Ba3Ti2O7 (barium titanium oxide) (space group #42), at 5 GPa | PBEsol | total (electronic + ionic) dielectric constant: 303.2
WAl (space group P4/nmm) | r2SCAN | V/N: 15.4 Å³/atom
BaCaW2S8 (space group I-4) | PBEsol | electron effective mass: 0.93 m_0
V5Ni intermetallic (space group #65), at 1.5 GPa | rev-vdW-DF2 | calculated E_g: 0.00 eV
Bi2ScAlO6 (bismuth scandium aluminum oxide) (space group #148) | PET-OMat-S (machine-learned potential) | lowest optical phonon frequency at Γ (imaginary shown as negative): 108.1 cm^-1 | orientation-averaged phonon thermal conductivity at 300 K: 3.992 W m⁻¹ K⁻¹ | lattice thermal conductivity perpendicular to the c axis at 300 K: 3.853 W m⁻¹ K⁻¹ | κ_L,c(300 K): 4.270 W m⁻¹ K⁻¹ | Tr(κ_L)/3 at 300 K with zero isotopic mass variance: 3.992 W m⁻¹ K⁻¹
titanium(IV) oxide (TiO2) (space group #31), on the lattice of HfO2 | WC | calculated E_g: 1.82 eV; vs measured: unstrained TiO2 (tetragonal): band gap = 3.1 eV
VPt3 (space group Pm-3m), -1.5% uniaxial strain along [001] | HSE06 | DOS near E_F (about ±0.2 eV): 0.457 states/eV per atom | spin polarization P close to the Fermi level: 51.52 % | largest local magnetic moment (spin contribution): 1.930 μB | strain energy per atom: 2.582 meV atom⁻¹ | axial stress under uniaxial loading (tensile positive): -3.758 GPa; vs measured: unstrained VPt3 (phase not stated): ordered moment = 1 μB (for V, 1.7 K, atomically ordered)
Sc2GeSb (space group R-3m) | HSE06 | lowest optical phonon frequency at Γ (imaginary shown as negative): 129.5 cm^-1
γ-MoC (space group P-6m2), +2% biaxial strain in the (10-10) plane | PBEsol | lowest optical phonon frequency at Γ (imaginary shown as negative): 491.5 cm^-1
Li3Cu intermetallic (space group #225) | PBEsol | bulk modulus: 29 GPa
magnesium molybdate (MgMoO4) (space group #14) | BEEF-vdW | electron effective mass: 3.50 m_0
BeZn4Se5 (beryllium zinc selenide) (space group #119) | PET-MAD-S 1.6 (machine-learned potential) | V/N: 21.6 Å³/atom
ordered NiGe0.5Si0.5 (space group #31) | MS0 | ΔH_f: -0.36 eV/atom
CdK2GeS4 (space group #82) | MACE-MPA-0 (machine-learned potential) | V/N: 27.9 Å³/atom
NbRhZn intermetallic (space group #107) | OFR2 | ΔH_f: -0.30 eV/atom
Cu3AlGa2O6 (copper aluminum gallium oxide) (space group #12) | PBEsol | electron effective mass: 0.53 m_0
NaNbS3 (sodium niobium sulfide) (space group #148) | PBEsol | elastic stiffness c13: 15.02 GPa | elastic stiffness c33: 34.22 GPa | elastic stiffness c44: 10.54 GPa | isotropic Poisson ratio (VRH): 0.312 | polycrystalline longitudinal sound velocity: 4.095 km/s | polycrystalline transverse sound velocity: 2.138 km/s
K2NaInF6 (space group I4/m), on the lattice of Rb2NaInF6 | HSE06 | calculated lowest direct band-gap energy E_dir: 7.507 eV
SrPb5Te6 (strontium lead telluride) (space group #12), at 3 GPa | RS-DDH | calculated E_g: 1.27 eV
BaCoS2O8 (space group C2/m) | r²SCAN+rVV10 | net spin moment: 0.25 μB per atom
scandium oxide fluoride (ScOF) (space group #216) | PET-OMat-S (machine-learned potential) (remark: without LO-TO splitting) | top zone-centre optical mode: 450 cm^-1
Ag2SnTe3 (silver tin telluride) (space group #44) | HSE06 (remark: doubtful: it includes the strain energy of another functional's geometry) | ΔH_f: -0.22 eV/atom
Sr2PdCuP2 (space group P-6m2) | PBEsol | V/N: 20.8 Å³/atom
ordered MgS0.6Te0.4 (space group #44) | r2SCAN | V/N: 26.6 Å³/atom
Zr2O (zirconium oxide) (space group #164) | mBEEF | V/N: 16.0 Å³/atom
ordered Ba0.5Sr0.5HfO3 (space group #146) | SevenNet-l3i5 (machine-learned potential) | ΔH_f: -3.31 eV/atom
Hf2GaN (hafnium gallium nitride) (space group #194) | r²SCAN+D3(BJ)-ATM | calculated E_g: 0.00 eV
ordered GeS0.5Te0.5Se (space group #8), on the lattice of Si2STeSe2 | LDA | calculated lowest direct band-gap energy E_dir: 0.524 eV
Zr6N (zirconium nitride) (space group #162) | LDA | V/N: 19.4 Å³/atom
Na2PbSnCl6 (space group R3) | PBEsol+D3 | Debye temperature (elastic): 136.7 K
In2Ba3As3P (space group #5) | HSE06 | lowest optical phonon frequency at Γ (imaginary shown as negative): 39.95 cm^-1
AgZrRuRh intermetallic (space group #216) | PBEsol | lowest optical phonon frequency at Γ (imaginary shown as negative): 132.0 cm^-1